Computed values

rVV10 predicts that orthorhombic C2N2S3 (Pnma) (under an applied pressure of 2 GPa) has a mh* (harmonic average over directions) of 2.232 m₀.
r²SCAN+rVV10 gives rhombohedral SnGeO3 (R-3) (+2% [11-20] uniaxial strain, lateral dimensions fixed) a mh* (harmonic average over directions) of 0.515 m₀, a strain energy Es of 3.321 meV per atom and an axial stress under uniaxial loading (tensile positive) of 4.029 GPa.
GLLB-SC gives C4H8N2O4 (C2/m) (remark: doubtful) a mh* (harmonic average over directions) of 7.439 m₀.
rev-vdW-DF2 gives tetragonal Sn5Ge3O8 (P4mm) (+1.2% (001) biaxial strain) a mh* (harmonic average over directions) of 2.372 m₀, a strain energy Es of 2.371 meV per atom and a mean biaxial stress (tension positive) of 2.079 GPa.
GGA-PBEsol gives HgMg2SeTe2 (C222) a mh* (harmonic average over directions) of 0.375 m₀.
r²SCAN gives Mg2SnSiN4 (Aem2) (remark: doubtful) a mh* (harmonic average over directions) of 1.014 m₀.
SCAN gives La2Zr2O7 (Fd-3m) (-1% biaxial strain in the (001) plane) (remark: doubtful) a mh* (harmonic average over directions) of 0.824 m₀.
LMBJ predicts that orthorhombic PbCO3 (Pmmn) (remark: doubtful) has a mh* (harmonic average over directions) of 3.485 m₀.
r²SCAN+rVV10 gives monoclinic C14H24Si2 (C2/m) (remark: doubtful) a mh* (harmonic average over directions) of 2.715 m₀.
DFT-LDA predicts that hexagonal WSSe (P-6m2) ((0001) biaxial strain, ε∥ = +1%, ε⊥ = 0) has a mh* (harmonic average over directions) of 0.718 m₀.
HSE gives tetragonal hafnium nickel aluminum arsenide (Hf2Ni2AlAs) (I-42d) (+2% [001] uniaxial strain, lateral dimensions fixed) (remark: doubtful) a mh* (harmonic average over directions) of 0.664 m₀.
DFT-LDA predicts that NaScSe2 (P3m1) (on the lattice of CuScSe2) has a mh* (harmonic average over directions) of 0.765 m₀.